Calculated properties

[r²SCAN+rVV10] AlInSSe2 (C2/m): density = 4.57 g/cm3, cohesive energy per atom = 3.86 eV per atom
[r2SCAN] Ti3Cr3GaGe2 (P-62m): mean atomic volume = 15.0 A^3/atom
[r2SCAN] Ba3P4Sb2 (P-1): net spin moment = 0.00 μB per atom
[r²SCAN+U] CuO3Ti (Cc): bulk modulus = 174 GPa
[r2SCAN] Cu3Li7Na4SiTe9 (C222_1): bulk modulus = 29 GPa
[r2SCAN] Nd2PbPd (Pnma): mean atomic volume = 28.2 A^3/atom
[r2SCAN] CaBi2SiO6 (P21): formation energy per atom = -2.27 eV per atom
[r2SCAN] In2Ta2O5 (C2/m) (remark: the magnetic order is undecided): maximum on-site magnetic moment = 0.11 Bohr magnetons, magnetic polarization J = 0.04 T, absolute value of the spin polarization at EF = 68 %
[r2SCAN] ScGa3O3 (P21/m): mean atomic volume = 13.6 A^3/atom
[r2SCAN] Hf3N6Ti2 (C2/m), (131) surface plane: surface energy per unit area = 1.30 J/m^2
[r²SCAN+rVV10] O4SiSn (P2_1): density = 4.87 g/cm3, ΔE vs. competing phases = 61 meV per atom, cohesive energy per atom = 5.72 eV per atom
[r²SCAN+rVV10] LaMn2SnBi5 (P21/m) (remark: the magnetic order is undecided): maximum on-site magnetic moment = 3.88 Bohr magnetons, magnetic polarization J = 0.00 T, absolute value of the spin polarization at EF = 0.00 %, energy advantage of parallel spin alignment over the best alternative arrangement = -108 meV per magnetic atom
[HSE06] TeV (P6_3/mmc): calculated minimum vertical gap between the valence and conduction bands = 1.38 eV
[PBEsol] N3Sc2V (Immm): density = 5.01 g/cm3, ΔE vs. competing phases = 99 meV per atom, DOS at the Fermi level = 0.41 per eV per atom
[r2SCAN] AgCrGe2 (P2_1): density = 7.47 g/cm3, ΔE vs. competing phases = 251 meV per atom, cohesive energy per atom = 3.28 eV per atom, DOS at the Fermi level = 0.38 per eV per atom
[r²SCAN+rVV10] As2BaMn2 (I4/mmm): mean atomic volume = 22.9 A^3/atom